DFT-r2SCAN run on amorphous In-Ga-Zn oxide (In:Ga:Zn = 1:3:2), O atom (neighbours Ga at 1.87 Å (which has 5 O), Zn at 1.96 Å (4 O), In at 2.11 Å (5 O); H at 2.25 Å; 2.25 Å from the defect) at interstitial H (charge 0; as H on metal; nearest metals Zn at 1.9 Å, In at 2.2 Å, Ga at 2.2 Å, Ga at 3.1 Å and Ga at 3.3 Å) (remark: a learned potential made the glass; the structure isn't a minimum in HSE06; this form is never the stable one in HSE06) finished: s-orbital spin population in the atom's PAW sphere = 0.005 electrons, p component of the local spin magnetization in the PAW sphere = 0.153 electrons
HISS run on 3C-gallium phosphide, ruthenium incorporated on the gallium sublattice (Ru_Ga), overall spin moment 0 μB when the defect charge is +1, 1 μB when it is 0 (remark: such values missed their lab check) finished: energy released on relaxing charge state +1 from the equilibrium geometry of charge state 0 to its own = 0.23 eV, Huang–Rhys factor on the q = +1 potential energy surface, starting from the q = 0 structure = 11, effective phonon energy ħΩ in charge state +1, along the +1/0 configuration coordinate = 20 meV, energy released on relaxing charge state 0 from the equilibrium geometry of charge state +1 to its own = 0.24 eV, Huang–Rhys factor on the q = 0 potential energy surface, starting from the q = +1 structure = 11, effective phonon energy ħΩ in charge state 0, along the +1/0 configuration coordinate = 21 meV